Within GGA-PBEsol, intermetallic Pb$_{4}$Ga in No. 139 is found to have an average volume per atom of 27.7 Å³/atom. intermetallic HfRe$_{2}$ in No. 194 (+0.75% biaxial strain in the (0001) plane) was studied in SevenNet-l3i5 (machine-learned potential), where its average volume per atom equals 17.5 Å³/atom. Ga2AlP2As in P3m1 (+1% uniaxial strain along [1-100]) was studied in GGA-PBE, where its calculated VBM–CBM gap equals 1.16 eV. Within r²SCAN, intermetallic Zn$_{3}$Bi$_{2}$ in No. 224 is found to have a theoretical density of 7.476 g/cm3, an avg. NN distance r$_{NN}$ of 2.808 Å, a unit cell dimension a of 6.486 Å and an average of the 6 shortest interatomic distances from the Bi site of 2.808 Å.